With rev-vdW-DF2, we obtain for Sr2PdAg(110) in Fm-3m (13.2 Å thick layer) a workfunction of 2.80 eV. Calculations on Ta4CrMo5C4N6 in P3m1 (dopants close together) with HSE06 hybrid DFT (remark: doubtful: it includes the strain energy of another functional's geometry) yield a binding energy Eb of the defect pair (negative for attraction) of -1.728 eV.